wurtzite AlSb [P63mc], (11-20) surface, 8.7 Å film by HSE06@PBE => conduction band minimum below the vacuum level 3.54 eV [experimental value: AlSb (zincblende, F-43m): electron affinity = 3.65 eV]
orthorhombic WPSb [Cmc2_1] by DFT-PBEsol => lattice parameter a 3.266 Å, lattice constant b 12.07 Å, c lattice constant 5.474 Å, ρ 10.36 g/cm^3, mean nearest-neighbour distance 2.476 Å, shortest interatomic contact 2.461 Å
TaSeSI2, sheet by DFT-PBE => E_vac − E_VBM 5.04 eV
trigonal PtZnSn2 [P-3m1] by DFT-PBE => lattice parameter a 4.389 Å, c lattice constant 5.231 Å, ρ 9.473 g/cm^3, mean nearest-neighbour distance 2.701 Å, shortest interatomic contact 2.615 Å
trigonal ordered BiTe0.5Se0.5 [P3m1], Cl_{Se} (site 1 of 3), 1 out of 9 by PBE+D3(BJ) (remark: doubtful) => energy of substitution -0.15 eV
tetragonal In3PSb2 [I-4m2] by DFT-PBE => ΔEf -0.12 eV atom⁻¹
orthorhombic MgAl3 [Cmmm], Vac_{Al}^{0} (next to 8 Al and 4 Mg), supercell of 32 atoms by DFT-PBE (remark: doubtful) => density of electronic states g(E) within roughly 0.4 eV on either side of the Fermi level 0.384 states/eV per atom
(11-20) trigonal Fe3CoPtNi surface [P3m1], t_film = 6.0 Å by DFT (LDA) => E_surf 2.61 J/m2
GeSi2 [P-1], Al substituting for Ge (next to 1 Ge and 3 Si), 1 in 8 by DFT-r2SCAN => lattice parameter a 3.893 Å, lattice constant b 6.767 Å, c lattice constant 10.34 Å, ⟨dNN⟩ (dopant site, 4-fold coordination) 2.429 Å, change in average atomic volume 0.633 %
RuRh3 [Pm-3m] by PET-OMAD-S (machine-learned potential) => bulk modulus 288 GPa
(11-20) α-GeTe surface, t_film = 10.6 Å by RPBE => conduction band minimum below the vacuum level 4.08 eV [experimental value: GeTe (R3m): electron affinity = 4.2 eV (2e+20 carriers per cm³, from Al-Al2O3-GeTe junction, tunnelling)]
(11-20) rhombohedral Li2SbNbO6 surface [R-3], t_film = 7.7 Å by DFT-PBEsol => E_vac − E_VBM 7.07 eV
orthorhombic ordered W0.5Mo0.5N [Pmm2], Vac_{Mo}^{0}, supercell of 32 atoms by DFT-PBE => average outward displacement of the defect's nearest neighbors 0.036 Å, largest displacement of a host atom 0.098 Å
C49 ZrSi2 by rSCAN => density of electronic states g(E) within roughly 0.4 eV on either side of the Fermi level 0.229 states/eV per atom
ordered CrI1.5Br1.5, atomically thin sheet by DFT-PBE (remark: doubtful) => conduction-band effective mass 5.24 m0
tetragonal ordered Zn0.5Cd0.5S [P-4m2] by PBEsol+D3(BJ) => E_mix (ref. ZnS and CdS, both F-43m) 14.22 meV per atom, Voigt–Reuss–Hill shear modulus 19.91 GPa, Hill Young's modulus EH 54.62 GPa, isotropic Poisson ratio (VRH) 0.372, vL (polycrystal) 4.572 km/s, transverse sound velocity vt of the polycrystalline aggregate 2.067 km/s